Computed values

compound  case  method  result
transition structure for gas-phase ligand exchange, MoI4 + SiH3N(CH3)2 → Mo(N(CH3)2)I3 + SiH3I  triplet pathway  ωB97X-D3(BJ)  Si···I separation in the nascent bond 2.51 angstrom; MBO of the forming Si–I bond 0.88
SiH2I2 + SiF2 → SiH2ISiF2I (insertion, gas phase)  -  ωB97X-D3(BJ)  R_Si–I (reacting bond in reactant 1) 2.41 angstrom; Si-I Mayer BO (reacting bond, reactant 1) 1.18; Hirshfeld atomic charge on silicon in reactant 1 0.24 e